[HSE06 on r²SCAN geometries] amorphous InGaZnO4, O atom (bonded to 2 In and 1 Ga; 3.98 Å from the defect) at interstitial H (charge +1; as a hydroxyl; nearest metals Ga at 2.3 Å, In at 2.7 Å, In at 2.8 Å, Ga at 2.8 Å and In at 3.0 Å) (remark: such values missed their lab check; a learned potential made the glass; the sign means little, as η is near 1): quadrupole coupling C_Q of ¹⁷O = 3.84 MHz